{"compound": "CaNiIn2", "space_group": "Cmcm", "method": "r2SCAN meta-GGA", "calculated energy gap [eV]": 0.00}
{"compound": "yttrium fluoride", "space_group": "Cmcm", "method": "HSE06 hybrid DFT", "calculated energy gap [eV]": 9.88}
{"compound": "Be2PtS3", "space_group": "P-4m2", "method": "r2SCAN meta-GGA", "calculated energy gap [eV]": 1.05}
{"compound": "CdFeSc4O8", "space_group": "F-43m", "method": "r²SCAN+U", "calculated energy gap [eV]": 2.38}